First-principles data

DFT-PBEsol predicts that the Cu impurity on the (111) surface of aluminum (Al) (Fm-3m, No. 225) ((332) vicinal, no reconstruction, step B (close-packed, triangular microfacet), 13.1 Å terraces, Cu_ad on the terrace (fcc hollow), 1 Cu/8.5 Å of step) has a height relative to the unrelaxed terrace of 1.65 angstrom and a minimum Cu-Al distance of 2.38 angstrom.